## CdPbSSe (space group R3m, no. 160)
HSE results
computed band gap: 1.62 eV

## iron disilicide (space group Fm3̄m, no. 225), biaxially strained by +1% in the (111) plane
WC results
computed band gap: 0.00 eV
experimental value: unstrained FeSi2 (β, Cmce): band gap 0.85 eV (direct, approximate)

## Ti₄NiAg (space group P4/mmm, no. 123), biaxially strained by -2% in the (110) plane
HSE results
computed band gap: 0.00 eV

## Rb2CaF2I2 (space group I4/mmm)
AM05 results
computed band gap: 4.08 eV

## Ge₃Hg₃Se₅Te (space group C2/m, no. 12)
HSE results
computed band gap: 0.00 eV

## NiBiF5 (space group C2/c), spins up-down-up-down
HSE results
computed band gap: 5.51 eV

## ZrP₂O₆H₂ (space group P3̄m1, no. 164)
MS0 results
computed band gap: 4.89 eV

## hafnium oxide (space group Pmn2₁, no. 31), sheared by +3.38% between the [100] and [010] axes
HSE results
computed band gap: 5.48 eV
experimental value: unstrained HfO2 (phase not stated): band gap 5.8 eV

## BaBiAsO6 (space group P312)
HSE results
computed band gap: 3.33 eV

## MoPd (space group Pmma, no. 51)
WC results
computed band gap: 0.00 eV

## Cr₈Co (space group I4/mmm, no. 139), biaxially strained by +1.5% in the (001) plane
r²SCAN results
remark: doubtful
computed band gap: 0.00 eV

## TiSnPtS₆ (space group Cm, no. 8)
r²SCAN results
computed band gap: 1.12 eV

## MnRuRhGa (space group R3m, no. 160), external pressure of 6 GPa
r²SCAN results
computed band gap: 0.00 eV

## PbGeBr₄ (space group C2, no. 5)
r²SCAN+rVV10 results
computed band gap: 2.60 eV

## Pt₂Ni₃Si₄ (space group P3m1, no. 156)
HSE results
remark: doubtful: it relaxed to a cell whose proportions differ from the given one's by over 8%
computed band gap: 0.00 eV

## Fe₉Al₈In₄ (space group P1, no. 1), biaxially strained by +1.5% in the (100) plane
HSE results
computed band gap: 0.00 eV

## Pt₈SeS₇ (space group P1, no. 1)
MN12-L results
computed band gap: 0.68 eV

## Pb₃Be₃S₂Se₄ (space group Cm, no. 8), -0.75% uniaxial strain parallel to [010]
HSE results
computed band gap: 1.60 eV

## NaZn4As3 (space group R-3m)
rMS-RPBEl results
remark: doubtful: the gap is so narrow that the bands may be crossed or inverted
computed band gap: 0.07 eV

## MnRu₂As (space group P4/mmm, no. 123), uud spin arrangement
HSE results
computed band gap: 0.00 eV

## Au₄Ag (space group I4/m, no. 87)
HSE results
computed band gap: 0.00 eV

## MnCu4ZnGaSn (space group P4/mmm)
DFT-LDA results
computed band gap: 0.00 eV

## ScTiPbN (space group P3̄m1, no. 164), in the ScTiSnN lattice
r²SCAN results
computed band gap: 0.00 eV

## Sn₈S₄SeTe₃ (space group C2/m, no. 12), uniaxial strain ∥ [001]: +2%, transverse dimensions constant
GGA-PBEsol results
computed band gap: 0.00 eV